sphalerite-type GaN with Be and Si occupying 25% and 25% of the cation sublattice, respectively, no applied stress, one SQS realization with cell contents Ga24Be12Si12N48 by HSE06 on r²SCAN+rVV10 geometries (remark: this method missed its lab check) -> theoretical band gap (counting any defect levels) 4.1 eV
dried a-SiO2 slab with a free OH coverage of 1.4 nm⁻² and strained Si exposed at the surface, N atom (bonded to 2 C and Zr, and to Si of the surface; one of 2 alike) of intact adsorbed ZrCp(NMe2)3, surface concentration Γ = 0.69 nm⁻² by r²SCAN+rVV10 (remark: one small patch, and a learned potential made the glass; the surface is metastable, as it has a lower form; partly dissociated, with a bond stretched by over 18%; at best metastable, as a reacted form is lower) -> bond length N-C 1.49 Å, bond length N-Zr 2.52 Å, bond length N-Si (to the surface) 1.87 Å, height above the adsorbate-free surface's top heavy atom 0.7 Å
zinc oxide, N_O–Na_Zn pair, charge +2, spin 1, about C1 symmetry, nucleus: O with 4 Zn at 1.93 to 1.98 Å, 2.99 Å from the atom with the most spin by HSE06 -> principal ¹⁷O hyperfine value (smallest in size) -1.62 MHz, principal ¹⁷O hyperfine value (middle in size) -1.69 MHz, principal ¹⁷O hyperfine value (largest in size) -5.84 MHz, core-polarization part of the isotropic ¹⁷O hyperfine coupling 0.92 MHz
reaction Al(CH3)3* → Al(CH3)2* + CH3* on Rh(211) precovered with 1.7 hfac per nm², 1.78 nm² cell, hfac: hexafluoroacetylacetonate by harmonic transition-state theory on r²SCAN+rVV10//rev-vdW-DF2 (remark: the same calculation in rev-vdW-DF2 missed its lab check on clean surfaces' barriers; the layer rearranges into a higher form than its reference, and a lower one may exist; an adsorbed state may be short-lived; it may split as it lands; the layer has a lower arrangement that the search missed; the search may have missed a lower arrangement of the layer; the slab's lower magnetic state isn't used; may be too fast, as any rise to the separated fragments isn't counted) -> log10 of the forward rate constant in s⁻¹ (200 °C) 6.4, log10 of the forward rate constant in s⁻¹ (300 °C) 7.6, log10 of the forward rate constant in s⁻¹ (400 °C) 8.5
pristine Ru(0001), C atom (bonded to H and 2 C, and to Ru of the surface; one of 4 alike) of intact adsorbed CpH, surface concentration Γ = 0.99 nm⁻² by RPBE ΔSCF on r²SCAN+rVV10 geometries (remark: its lab check passed, but had no case like this) -> core-level C 1s binding energy (from the Fermi level, calibrated to one measured line) 284.02 eV
SiCl3CH3* → SiCl2CH3* + Cl* on Si/Ti-terminated Ti5Si3(0001) by optB88-vdW//rev-vdW-DF2 (remark: not checked against measurements; the program warned about an electronic state) -> reaction energy (each species adsorbed separately) -3.29 eV
reactant complex of the gas-phase abstraction Sc(acac)3 + OH → Sc(CH3C(O)CHC(CH2)O)(acac)2 + H2O, doublet; acac: acetylacetonate by ωB97M-V//ωB97X-D3(BJ) (remark: not checked against measurements) -> enthalpy at 298 K relative to the separated reactants -38.6 kJ/mol
(100) germanium with a 2×1 dimer reconstruction and every dimer atom singly H-terminated, etch step F2(g) → F (on a further Ge) + F (on the site's own Ge), with none of the surface's bonds parted, though Ge-Ge is stretched to 3.0 Å (the first reaction of F2 near the Ge-Ge back bond of (*Ge)2(*GeH)GeH), cell area 1.28 nm² by r²SCAN+rVV10 (remark: its k-points omit Γ, so the gap may be too wide) -> highest occupied level of the slab (before the step, relative to vacuum) -4.93 eV, lowest unoccupied level of the slab (before the step, relative to vacuum) -3.54 eV
Cl diffusion along the Σ3(112)[1-10] symmetric tilt GB in bcc W by RPBE (remark: the same calculation in r2SCAN missed its lab check; metastable, as the host can rebuild around the defect) -> segregation energy from its most stable site in bulk W (negative if bound) -0.76 eV
CH3* → CH2* + H* on CH3-precovered Mo(321) (7.2 CH3/nm²), supercell area of 1.11 nm² by optB88-vdW//rev-vdW-DF2 (remark: the same calculation in rev-vdW-DF2 missed its lab check on clean surfaces' barriers; the search may have missed a lower arrangement of the layer) -> activation barrier from the adsorbed reactant 0.50 eV, reverse activation barrier from the separately adsorbed products 0.99 eV, energy of the transition state less that on the clean surface, both relative to the gas 0.21 eV
Si-O hydrolysis step in acidic wet etching of SiO2 (modeled by the Si(OSiH3)F2-OSiH3 cluster) with aqueous H3O⁺, plus 4 explicit H2O, etchant conc. 1 M, proceeding associatively by PBE0-D3(BJ)/SMD//B3LYP-D4 (remark: this method missed its lab check; the change with temperature is unreliable; probably too high, as the hydronium must stay beside the bond) -> log10 of the Eyring rate per bond in s⁻¹ (80 °C, 1 mol/L of etchant) 1.5, log10 of the Eyring rate per bond in s⁻¹ (160 °C, 1 mol/L of etchant) 1.7
hexagonal cobalt (space group P6_3/mmc), strained along the (10-10) plane normal, no lateral cell relaxation by PBEsol (remark: past the first instability in PBEsol) -> distance between the Co-Co neighbours that the load stretches most (at 33% tensile strain) 3.086 Å, distance between the Co-Co neighbours that the load stretches most (at 36% tensile strain) 3.144 Å